- Al3Zn5P4 [Cm]: GGA-PBEsol (remark: doubtful) Al2P–Zn2P mixing energy (P-3m1 endmembers as reference) 5.583 meV atom⁻¹